Calculations on Rb2Pt3Se4 in Fmmm with optB88-vdW yield a hole effective mass m_h* harmonically averaged over directions of 0.580 m0.
With r2SCAN, we obtain for trigonal MgZnS₂ in P3m1 (1 + 1 superlattice) a hole effective mass m_h* harmonically averaged over directions of 0.550 m0, a Voigt–Reuss–Hill shear modulus of 25.78 GPa, a polycrystalline Young's modulus (Hill) of 68.61 GPa, a ν_H of 0.331, an isotropic aggregate V_P of 5.809 km s⁻¹ and a S-wave velocity of the polycrystalline material of 2.921 km s⁻¹.
Calculations on hexagonal LaCmBr₆ in P-6 with r2SCAN (remark: doubtful) yield a hole effective mass m_h* harmonically averaged over directions of 0.894 m0.
Calculations on Ag2InGaO4 in P2/c (2 + 2 superlattice) with r2SCAN+D4 (remark: doubtful) yield a hole effective mass m_h* harmonically averaged over directions of 0.779 m0.